1. interstitial C at the metastable form of the coincidence interface of NiAl(110) with N-terminated wurtzite AlN(000-1), 1 solute per 0.93 nm², 8:11 surface unit cell match, twist angle 12.4°, AlN strain 3.7% and -2.7%: r²SCAN (remark: this method missed its lab check; an idealized interface, with no sites tried inside the AlN; the clean interface may be only metastable; the fracture surfaces are metastable; the conductor would break within itself first) Rice-Wang change in cleavage work per impurity atom (negative when embrittling), impurity left on the NiAl side of the cleaved interface -0.42 eV, change in interfacial work of separation ΔW<sub>sep</sub> per area, solute on the NiAl side after fracture -0.07 J m-2
2. Mg impurity at the Mo(110)/bcc-Ta(110) coincidence-site-lattice interface, one solute per 0.63 nm² of interface, lattice-matched at 9:8 surface cells with a 19.5° twist, mismatch strain of 1.1% and 1.1% taken up by Ta: PBEsol (remark: the same calculation in r2SCAN missed its lab check; an idealized interface, with no sites tried inside the Ta; an atom of the conductor has entered the other material) solute-induced change in the work of separation per solute atom in the Rice-Wang model, solute on the Ta side after fracture (negative = embrittling) -1.32 eV
3. Cr in fcc Cu at the Σ = 11 symmetric tilt boundary, GB plane (113), rotation axis [1-10], solute coverage of one atom per 0.85 nm²: PBEsol (remark: only its sign in r2SCAN was checked against measurements) ΔW<sub>sep</sub> per solute atom (Rice-Wang), solute at the most stable site of either fracture surface, negative for embrittlement 0.21 eV
4. Cr at the Ir/TiN coincidence phase boundary with (111) planes facing each other and Ti-terminated TiN, 1 solute per 1.02 nm², 16:13 surface unit cell match, twist angle 13.9°, TiN strain 0.8% and 0.8%: r²SCAN (remark: this method missed its lab check; an idealized interface, with no sites tried inside the TiN; the conductor would break within itself first) Rice-Wang change in cleavage work per impurity atom (negative when embrittling), impurity left on the TiN side of the cleaved interface 1.41 eV, change in interfacial work of separation ΔW<sub>sep</sub> per area, solute on the TiN side after fracture 0.22 J m-2
5. Na at the bcc Mo Σ5 (310)[001] symmetric tilt GB, solute coverage of one atom per 0.78 nm²: PBEsol (remark: only its sign in r2SCAN was checked against measurements) ΔW<sub>sep</sub> per solute atom (Rice-Wang), solute at the most stable site of either fracture surface, negative for embrittlement -3.61 eV
6. Co-site Mg at the Si-terminated CoSi<sub>2</sub>(111)–BLG coincidence interface, one solute atom per 1.10 nm², matched at 3:7 surface cells, rotated by 10.9°, graphene strained by 0.1% and 0.1%: rev-vdW-DF2 (remark: the same calculation in r2SCAN missed its lab check; an idealized interface, with no sites tried inside the graphene) change in work of separation per solute atom (Rice-Wang model, solute left on the graphene surface, negative for embrittlement) 2.11 eV
7. P at the Cu(111)/Al-terminated wurtzite AlN(0001) coincidence interface, 1 solute per 0.72 nm², 13:9 surface unit cell match, twist angle 13.9°, AlN strain -2.2% and -2.2%: RPBE (remark: the same calculation in r2SCAN missed its lab check; an idealized interface, with no sites tried inside the AlN; the conductor would break within itself first) solute-induced change in the work of separation per solute atom in the Rice-Wang model, solute on the Cu side after fracture (negative = embrittling) -0.05 eV
8. As at the coincidence interface of Cu(111) with N-terminated TiN(111), one solute atom per 0.66 nm², matched at 4:3 surface cells, rotated by 30°, TiN strained by -2.4% and -2.4%: RPBE (remark: the same calculation in r2SCAN missed its lab check; an idealized interface, with no sites tried inside the TiN) solute-induced change in the work of separation per solute atom in the Rice-Wang model, solute on the Cu side after fracture (negative = embrittling) -1.09 eV
9. B at the Σ19 (116)[1-10] symmetric tilt grain boundary in bcc W, one solute atom per 0.62 nm²: r²SCAN (remark: only its sign was checked against measurements) solute-induced change in the work of separation per solute atom in the Rice-Wang model, solute staying where cleavage leaves it (negative = embrittling) 0.34 eV, ΔW<sub>sep</sub> (solute at its as-cleaved surface site) 0.09 J m-2
10. Al at the coincidence boundary between Ru (0001) and WC-prototype TaN (0001) terminated by N, 1 solute per 1.01 nm², 16:13 surface unit cell match, twist angle 13.9°, TaN strain 2.2% and 2.2%: r²SCAN (remark: this method missed its lab check; an idealized interface, with no sites tried inside the TaN; the fracture surfaces are metastable) Rice-Wang change in cleavage work per impurity atom (negative when embrittling), impurity left on the TaN side of the cleaved interface -0.29 eV, change in interfacial work of separation ΔW<sub>sep</sub> per area, solute on the TaN side after fracture -0.05 J m-2
11. Ta located at the Σ5 (001) twist grain boundary of fcc Ir, solute coverage of one atom per 0.74 nm²: r²SCAN (remark: only its sign was checked against measurements) ΔW<sub>sep</sub> per solute atom (Rice-Wang), solute at the most stable site of either fracture surface, negative for embrittlement -0.14 eV, solute-induced change in work of separation, with the solute at its most stable site on either fracture surface -0.03 J m-2
12. Co substituting for Al at the coincidence interface of RuAl(110) with O-terminated α-quartz SiO2(0001), one solute atom per 1.26 nm², matched at 10:6 surface cells, rotated by 0°, SiO2 strained by 1.1% and -1%: PBEsol (remark: the same calculation in r2SCAN missed its lab check; an idealized interface, with no sites tried inside the SiO2; the partner has distorted; the interface was relaxed in a higher electronic state; may depend strongly on the coverage; the conductor would break within itself first; the fracture surfaces are metastable; the bare oxygen-rich face may have a lower form) Rice-Wang change in cleavage work per impurity atom (negative when embrittling), impurity left on the RuAl side of the cleaved interface -0.55 eV
13. Ru-for-Si substitution at the (112)[1-10] symmetric tilt grain boundary in WSi<sub>2</sub> with the C11b structure, solute coverage of one atom per 0.82 nm²: PBEsol (remark: not checked against measurements) ΔW<sub>sep</sub> per solute atom (Rice-Wang), solute at the most stable site of either fracture surface, negative for embrittlement 0.02 eV
14. zinc at the Σ9 (221)[1-10] symmetric tilt grain boundary in fcc rhodium, solute coverage of one atom per 0.87 nm²: RPBE (remark: only its sign in r2SCAN was checked against measurements) solute-induced change in the work of separation per solute atom in the Rice-Wang model, solute staying where cleavage leaves it (negative = embrittling) -0.36 eV
15. Mn at the Ru(0001)/bcc Ta(110) coincidence interface, one solute per 0.76 nm² of interface, lattice-matched at 6:5 surface cells with a 19.5° twist, mismatch strain of 0.2% and -1.8% taken up by Ta: PBEsol (remark: the same calculation in r2SCAN missed its lab check; an idealized interface, with no sites tried inside the Ta; the conductor would break within itself first) solute-induced change in the work of separation per solute atom in the Rice-Wang model, solute on the Ta side after fracture (negative = embrittling) 0.86 eV
16. Ge-doped (20-21)[1-210] symmetric tilt GB in hcp Ru, solute coverage of one atom per 0.72 nm²: RPBE (remark: only its sign in r2SCAN was checked against measurements) ΔW<sub>sep</sub> per solute atom (Rice-Wang), solute at the most stable site of either fracture surface, negative for embrittlement -1.30 eV